Computed values

ScGaF6 [R-3, No. 148]
functional: LDA
remark: doubtful
mixing enthalpy with respect to R-3c GaF3 and R-3c ScF3: -5.169 meV atom⁻¹